According to DFT-r2SCAN, the Ir-In compound Ir2In3 (P-3m1) has a states at Fermi level with spin-orbit coupling of 0.63 per eV per atom.
According to DFT-r2SCAN, CaMg2WN4 (Pmn21) has a distance to the next valence band of 0.00 eV.
At the DFT-r2SCAN level, monoclinic O4Pr2SiTe shows a hole mass (along c) of 0.37 m_e and a hole mass (along b) of 1.1 m_e.
At the DFT-r2SCAN level, Ba2CuO8P2 (C2/m) shows a gap slope with pressure of 12.9 meV/GPa, a calculated gap slope with log volume of -0.85 eV, a calculated least direct gap slope with log volume of -0.91 eV, a log moment slope with log volume of 0.05 and a hydrostatic bulk modulus of 65.7 GPa.